Simulation summary

Crystal, Symmetry, Case, Method, Remark, Result, expt.
Ruddlesden-Popper ZrBa2O4, I4/mmm, -, HSE06, -, onset of strong absorption (10 per μm) 5.722 eV; reflectance at 589 nm 10.69 %; refractive index at 589 nm 1.971; extinction coefficient at 589 nm 0.000; refractive index at 193 nm 2.715; extinction coefficient at 193 nm 0.506, -
PtRaCl6, R-3m, -, SG4, -, onset of strong absorption (10 per μm) 2.396 eV; reflectance at 589 nm 21.72 %; refractive index at 589 nm 2.737; extinction coefficient at 589 nm 0.147; refractive index at 193 nm 1.792; extinction coefficient at 193 nm 0.331, -
wurtzite-stannite ZnCu2SiS4, -, -0.75% uniaxial strain along [001], HSE06, -, onset of strong absorption (10 per μm) 4.208 eV; reflectance at 589 nm 18.08 %; refractive index at 589 nm 2.479; extinction coefficient at 589 nm 0.000; refractive index at 193 nm 2.680; extinction coefficient at 193 nm 1.336, -
LuLiF4, I4_1/a, -, PBEsol, -, onset of strong absorption (10 per μm) 8.219 eV; reflectance at 589 nm 5.091 %; refractive index at 589 nm 1.583; extinction coefficient at 589 nm 0.000; refractive index at 193 nm 1.756; extinction coefficient at 193 nm 0.000, "refractive index 1.46 (single crystal, at 1000 nm, in the basal plane)"
TiPbAs2O8, C2/m, on the lattice of BaTiAs2O8, PBEsol, -, onset of strong absorption (10 per μm) 3.116 eV; reflectance at 589 nm 16.02 %; refractive index at 589 nm 2.335; extinction coefficient at 589 nm 0.000; refractive index at 193 nm 1.828; extinction coefficient at 193 nm 1.217, -
MgK2Cl2I2, I4/mmm, at 0.5 GPa, r2SCAN, -, onset of strong absorption (10 per μm) 5.729 eV; reflectance at 589 nm 8.694 %; refractive index at 589 nm 1.836; extinction coefficient at 589 nm 0.000; refractive index at 193 nm 2.731; extinction coefficient at 193 nm 0.463, -
tetragonal SnSrO3, -, "-3.6% uniaxial strain along [110], other dimensions held", r2SCAN, -, onset of strong absorption (10 per μm) 4.488 eV; reflectance at 589 nm 10.96 %; refractive index at 589 nm 1.990; extinction coefficient at 589 nm 0.000; refractive index at 193 nm 2.283; extinction coefficient at 193 nm 0.285, -
Sr2ZnF6, I4/mmm, -, DD-r2SCANH, -, onset of strong absorption (10 per μm) 11.22 eV; reflectance at 589 nm 2.973 %; refractive index at 589 nm 1.417; extinction coefficient at 589 nm 0.000; refractive index at 193 nm 1.461; extinction coefficient at 193 nm 0.000, -
ordered Ir2Te1.25S1.75, P1, -, PBE0-1/3, -, onset of strong absorption (10 per μm) 2.289 eV; reflectance at 589 nm 41.27 %; refractive index at 589 nm 4.585; extinction coefficient at 589 nm 0.185; refractive index at 193 nm 2.108; extinction coefficient at 193 nm 2.431, -
cubic CdRbF3, Pm-3m, -, DD-r2SCANH, -, onset of strong absorption (10 per μm) 9.970 eV; reflectance at 589 nm 2.733 %; refractive index at 589 nm 1.396; extinction coefficient at 589 nm 0.000; refractive index at 193 nm 1.450; extinction coefficient at 193 nm 0.000, -
2H-WTe2, P63/mmc, +1.5% uniaxial strain along [11-20], HLE17, doubtful, onset of strong absorption (10 per μm) 1.206 eV, -
Nb2Mg3O8, C2/m, -1% uniaxial strain along [100], PBEsol, -, onset of strong absorption (10 per μm) 4.856 eV; reflectance at 589 nm 13.06 %; refractive index at 589 nm 2.132; extinction coefficient at 589 nm 0.000; refractive index at 193 nm 2.280; extinction coefficient at 193 nm 1.006, -
ordered Hf0.75Ti0.25Se2, R-3m, -, BEEF-vdW, -, onset of strong absorption (10 per μm) 1.240 eV; reflectance at 589 nm 37.98 %; refractive index at 589 nm 2.656; extinction coefficient at 589 nm 1.940; refractive index at 193 nm 1.965; extinction coefficient at 193 nm 1.833, -
Ba2Sc2O5, Pbam, -, RS-DDH, -, onset of strong absorption (10 per μm) 6.063 eV; reflectance at 589 nm 10.38 %; refractive index at 589 nm 1.951; extinction coefficient at 589 nm 0.000; refractive index at 193 nm 2.528; extinction coefficient at 193 nm 0.202, -
CsInBiH, P3m1, -2% biaxial strain in the (0001) plane, PBEsol, -, onset of strong absorption (10 per μm) 1.647 eV; reflectance at 589 nm 36.99 %; refractive index at 589 nm 3.855; extinction coefficient at 589 nm 0.949; refractive index at 193 nm 0.603; extinction coefficient at 193 nm 1.441, -
LaScOS2, P4/nmm, -, r2SCAN, -, onset of strong absorption (10 per μm) 2.709 eV; reflectance at 589 nm 23.55 %; refractive index at 589 nm 2.885; extinction coefficient at 589 nm 0.034; refractive index at 193 nm 2.235; extinction coefficient at 193 nm 1.353, -
PdSrH6, R-3m, on the lattice of SrNiH6, rMS-RPBEl, -, onset of strong absorption (10 per μm) 2.938 eV; reflectance at 589 nm 19.23 %; refractive index at 589 nm 2.562; extinction coefficient at 589 nm 0.000; refractive index at 193 nm 1.511; extinction coefficient at 193 nm 0.895, -
2H delafossite AlAgO2, -, -1.2% biaxial strain in the (11-20) plane, TPSS, -, onset of strong absorption (10 per μm) 2.964 eV; reflectance at 589 nm 20.57 %; refractive index at 589 nm 2.660; extinction coefficient at 589 nm 0.000; refractive index at 193 nm 0.907; extinction coefficient at 193 nm 0.916, -
WV2HfO10, P4, at 10 GPa, PBEsol, -, onset of strong absorption (10 per μm) 3.120 eV; refractive index at 589 nm 2.751; extinction coefficient at 589 nm 0.151; refractive index at 193 nm 1.876, -
GaNaTe2, P-4m2, "+1% biaxial strain in the (001) plane, other dimensions held", HSE06, -, onset of strong absorption (10 per μm) 2.974 eV; reflectance at 589 nm 20.49 %; refractive index at 589 nm 2.636; extinction coefficient at 589 nm 0.201; refractive index at 193 nm 2.097; extinction coefficient at 193 nm 1.885, -
Pb3MgS4, Cmmm, -, HSE06, -, onset of strong absorption (10 per μm) 2.467 eV; reflectance at 589 nm 32.73 %; refractive index at 589 nm 3.658; refractive index at 193 nm 1.134; extinction coefficient at 193 nm 2.103, -
CdTiO3, Pnma, "+1.6% uniaxial strain along [001], other dimensions held", EV93, -, onset of strong absorption (10 per μm) 2.688 eV; reflectance at 589 nm 24.41 %; refractive index at 589 nm 2.953; extinction coefficient at 589 nm 0.000; refractive index at 193 nm 1.847; extinction coefficient at 193 nm 1.313, -
O3-ScNaO2, -, +4.5% shear strain between [0001] and [1-100], TASK, -, onset of strong absorption (10 per μm) 5.972 eV; reflectance at 589 nm 8.334 %; refractive index at 589 nm 1.812; extinction coefficient at 589 nm 0.000; refractive index at 193 nm 2.382; extinction coefficient at 193 nm 1.139, -
NbCuO3, R-3, -, evGW0@r2SCAN, -, onset of strong absorption (10 per μm) 1.988 eV; reflectance at 589 nm 38.80 %; refractive index at 589 nm 4.060; extinction coefficient at 589 nm 0.967; refractive index at 193 nm 2.383; extinction coefficient at 193 nm 1.238, -
ZrCu3LiTe4, P-43m, +1.2% shear strain between [001] and [110], r2SCAN, -, onset of strong absorption (10 per μm) 2.205 eV; reflectance at 589 nm 34.62 %; refractive index at 589 nm 3.841; extinction coefficient at 589 nm 0.253; refractive index at 193 nm 2.070; extinction coefficient at 193 nm 1.520, -
CH6N3O4Re, P-1, at 6 GPa, HSE06+D3(BJ), -, onset of strong absorption (10 per μm) 5.423 eV; reflectance at 589 nm 10.56 %; refractive index at 589 nm 1.963; extinction coefficient at 589 nm 0.000; refractive index at 193 nm 1.889; extinction coefficient at 193 nm 1.057, -
Cs6OTe2, P-3m1, at 0.5 GPa, PBEsol, -, onset of strong absorption (10 per μm) 2.489 eV; reflectance at 589 nm 20.99 %; refractive index at 589 nm 2.690; extinction coefficient at 589 nm 0.058; refractive index at 193 nm 1.490; extinction coefficient at 193 nm 1.043, -
B4BiAsSb2, Amm2, +0.8% biaxial strain in the (001) plane, HLE17, -, onset of strong absorption (10 per μm) 2.452 eV; reflectance at 589 nm 35.72 %; refractive index at 589 nm 3.963; extinction coefficient at 589 nm 0.163; refractive index at 193 nm 1.726; extinction coefficient at 193 nm 3.102, -
AlBi2S4I, C2/m, -, SOGGA11-X, -, onset of strong absorption (10 per μm) 4.485 eV; reflectance at 589 nm 20.78 %; refractive index at 589 nm 2.676; extinction coefficient at 589 nm 0.000; refractive index at 193 nm 2.622; extinction coefficient at 193 nm 2.700, -
CaSn2S3, P-3m1, at 4.5 GPa, HSE06, -, onset of strong absorption (10 per μm) 2.237 eV; reflectance at 589 nm 35.16 %; refractive index at 589 nm 3.882; extinction coefficient at 589 nm 0.338; refractive index at 193 nm 1.571; extinction coefficient at 193 nm 2.543, -
Al2Ga4N5P, Cm, at 2 GPa, HSE06, -, onset of strong absorption (10 per μm) 4.224 eV; reflectance at 589 nm 17.66 %; refractive index at 589 nm 2.450; extinction coefficient at 589 nm 0.005; refractive index at 193 nm 3.004; extinction coefficient at 193 nm 1.162, -
MnPt3O8, R-3m, -, rev-vdW-DF2, -, onset of strong absorption (10 per μm) 2.025 eV; reflectance at 589 nm 33.83 %; refractive index at 589 nm 3.679; extinction coefficient at 589 nm 0.589; refractive index at 193 nm 1.845; extinction coefficient at 193 nm 1.623, -